Q: What does hybrid DFT (HSE06) give for Ga substituting for Sn in tetragonal rutile tin(IV) oxide (N↑ − N↓ equivalent to 1 μB at q = 0 and 0 μB at q = -1)?
A: The offset ΔQ of the potential energy curve minima for charge states 0 and -1 is 3.12 amu^½ Å and the maximum atomic displacement between charge states 0 and -1 is 0.20 Å.

Q: What does optB86b-vdW on r2SCAN geometries give for Mg substituting for Zr in zirconium boride (ZrB₂) [P6/mmm] (remark: not checked against measurements; may not be converged with the cell's size)?
A: The Mg impurity formation energy, referenced to bulk Mg and bulk Zr is 2.79 eV.

Task: estimate the G0W0@ωB97X-D3(BJ)//ωB97X-D3(BJ) result for gaseous TeF2 (name: tellurium difluoride) (remark: not checked against measurements).
Answer: E_B of occupied level 8 (numbered from the HOMO, degenerate levels grouped) 36.6 eV

Task: estimate the r2SCAN+rVV10//rev-vdW-DF2 result for the reaction Ru(EtCp)2* → Ru(cyclo[C(CHCH3)CHCHCHCH])(EtCp)* + H* on Al-terminated RuAl(100) precovered with 6.2 CH3 per nm² (1.61 nm² cell) (remark: the same calculation in rev-vdW-DF2 missed its lab check on clean surfaces' barriers).
Answer: E_a from the adsorbed reactant 1.89 eV and transition-state energy relative to the gas-phase reactant 0.91 eV

Task: estimate the rev-vdW-DF2 result for the band of the Si-O stretch of OH bonded to Si (mixed with the motion of the slab's own bonds; 3 modes per cell) at the reacting site after the step Al-O-H* + HfCl4 → Al-O-HfCl3* + HCl (earlier: AlMe3 monomer binds at O-H and loses Me as CH4, then H2O replaces the grafted group's Me with OH, releasing CH4 (twice)) on α-cristobalite SiO2(101) with 4.9 single silanols per nm² (1.6 nm² cell) (remark: not checked against measurements; the product may have lower forms).
Answer: infrared intensity I_⊥ (per cell, field perpendicular to the surface plane) 52 km/mol

Task: estimate the r2SCAN+rVV10//rev-vdW-DF2 result for the reaction SiH4* → SiH3* + H* on Si-terminated IrSi(011) (axes b < a < c) precovered with 2.5 CH2CHCH2 per nm² (surface cell area 1.57 nm²) (remark: not checked against measurements).
Answer: energy change of the surface reaction, each species adsorbed on its own -2.36 eV

Q: What does r2SCAN on PBEsol geometries give for randomly located oxygen interstitial defects (O_i) in titanium disilicide (TiSi₂) [Cmcm] (3.0 per 100 lattice sites, begun on the site that a later DFT search found)?
A: The approx. Ti share of PDOS(E_F) is 83 %, the approx. Si share of PDOS(E_F) is 16 % and the approx. O share of PDOS(E_F) is 1 %.

Q: What does PBEsol on r2SCAN+rVV10 geometries give for a (0001)-cut slab of B4 (wurtzite, P63mc) GaN with 7 cationic layers and vacuum on both sides (2×2 cell, 3 OH⁻ on the positive face and 3 H⁺ on the negative face, 1 Al substituting Ga per 35 Å² cell, dopants in the outermost cation layer of the negative face) (remark: the same calculation in r2SCAN+rVV10 missed its lab check)?
A: The segregation energy E_seg relative to the slab centre (negative = favourable) is 0.011 eV per Al.

Task: estimate the LAK ΔSCF on r2SCAN geometries result for a Ga atom (with a share of the trapped electrons; neighbours O at 1.89, 1.91 and 1.94 Å; nearest metal Ga at 2.41 Å; 4.45 Å from the defect) at interstitial H (charge -1; as a hydroxyl; nearest metals Ga at 2.3 Å, Ga at 2.5 Å, Ga at 2.6 Å, Ga at 2.7 Å and Ga at 2.7 Å) in amorphous In-Ga mixed oxide with a molar In-to-Ga ratio of 1:5 (remark: not checked against measurements; a learned potential made the glass; metals trap two of the electrons, and in HSE06 such forms are almost never as stable as charge +1; includes a lasting rearrangement of the glass; without the cell's charged background, about 0.2 eV higher per unit of positive charge).
Answer: Ga 2p core-level shift (CLS) from the mean Ga binding energy in the pristine film -0.68 eV

Task: estimate the rev-vdW-DF2 result for the band of the antisymmetric deformation of CH3 bonded to C (6 modes per cell) at the reacting site before the step O-SiH2(NHtBu)* + H2O → O-SiH2(OH)* + tBuNH2 (earlier: SiH2(NHtBu)2 binds at O-H and loses NHtBu as tBuNH2) on amorphous InGaZnO₄ slab bearing 6.9 OH per square nanometer of surface (cell area 1.2 nm²) (remark: not checked against measurements; one small patch, and a learned potential made the glass).
Answer: infrared intensity I_⊥ (per cell, field perpendicular to the surface plane) 11 km/mol

Task: estimate the rev-vdW-DF2 result for an ordered monolayer of the carboxylic acid C8H8O2 (R-COOH → RCOO* + ½ H2, R = benzyl) on Ag(111) (clean surface) (molecular coverage 3.97 nm⁻², 2 per periodic cell) (remark: this kind of calculation missed its lab check; such tilts were far too large).
Answer: average tail tilt angle from the surface normal 66 °

Q: What does hybrid DFT (HSE06) give for Sc on Ga's site next to a vacancy of N in wurtzite GaN [P63mc] (in its lowest form at each charge) (remark: not checked against measurements)?
A: The defect relaxation volume in charge state +1 at E_F = E_VBM is 3.1 Å^3, the relaxation volume in charge state +1 with the Fermi level at the conduction band minimum is 9.2 Å^3, the ∂E^f/∂ε_biax, (001) plane, tensile ε > 0, q = +1, E_F = VBM is -122 meV/%, the strain sensitivity of the defect formation energy under [100] uniaxial tensile stress, signed minimum over orientations (q = +1, Fermi level at VBM) is -53 meV/% and the formation energy change per unit tensile strain under [100] uniaxial stress, highest value over orientations, q = +1, E_F at the valence band maximum is -19 meV/%.